Calculated properties

When TlCuVCl5 [C2/c, No. 15] is calculated with r2SCAN+U+rVV10, the Curie temperature is 17 K, the mean field temperature is 22 K, the Curie Weiss temperature is 22 K, the magnon bandwidth is 11 meV, the spin wave stiffness is 44 meV Å² and the exchange stiffness is 0.19 pJ/m.
When K2PtAs2 [Cmcm, No. 63] is calculated with hybrid DFT (HSE06), the computed least direct gap is 0.86 eV, the computed band gap with spin-orbit coupling is 0.85 eV and the computed least direct gap with spin-orbit coupling is 0.87 eV.
When Y2PdZn [Fm-3m, No. 225] is calculated with DFT (r2SCAN), the computed band gap is 0.00 eV.
We ran DFT (r2SCAN) on Pd3AuZn4 [P4/mmm, No. 123] and found that its energy of formation is -0.50 eV per atom.
When Zn3Cr4PaO12 [Im-3, No. 204] is calculated with r2SCAN+U, the reflectance (450 nm) is 19 %, the reflectance (550 nm) is 18 %, the reflectance (633 nm) is 21 % and the reflectance (650 nm) is 21 %.
When Ta2VMo [P4/mmm, No. 123] is calculated with DFT (r2SCAN), the resistivity times mean free path along worst axis is 11.3 ×10⁻¹⁶ Ω m².
We ran DFT (r2SCAN) on SrPt2Ga2 [I4/mmm, No. 139] and found that its unscreened plasma energy of free electrons is 4.18 eV, its least unscreened plasma energy over polarisations is 3.65 eV, its lowest plasmon is 13.89 eV, its plasmonic quality −ε1/ε2 at 633 nm is 0.34, its sunlight absorbed by an opaque piece is 37 % and its daylight through a 10 nm film is 29 %.
When CsInNpCl6 [P312, No. 149] is calculated with r2SCAN+U, the sizes of spin moments (with spin-orbit coupling, Np) is 2.74 μB and the net spin moment (with spin-orbit coupling) is 2.87 μB per formula unit.
When La2Ni2Ga [C2/c] is calculated with DFT (r2SCAN), the electrons per atom (filled shells, La 5d) is 2.3, the band centre from the Fermi level (filled shells, La 5d) is -2.21 eV, the electrons per atom (filled shells, La 4f) is 0.2, the band centre from the Fermi level (filled shells, La 4f) is -1.57 eV, the electrons per atom (filled shells, Ni 3d) is 8.8 and the band centre from the Fermi level (filled shells, Ni 3d) is -1.91 eV.
We ran hybrid DFT (HSE06) on CsPuCl6 [P-31c, No. 163] and found that its computed band gap is 2.24 eV.
When the 119Sn Mössbauer parameters of La2PdSn3 [Cm, No. 8] is calculated with DFT (r2SCAN), the mean isomer shift against CaSnO3 or SnO2 is 2.04 mm/s.
When ZnGe2P [Pmm2, No. 25] is calculated with DFT (r2SCAN), the field gradient Vzz (Zn) is 7.51 ×10²¹ V/m², the field gradient's asymmetry (Zn) is 0.21, the quadrupole coupling size (Zn) is 22.2 MHz, the highest NQR line (Zn) is 6.59 MHz, the field gradient Vzz (P) is -5.31 ×10²¹ V/m² and the field gradient's asymmetry (P) is 0.41.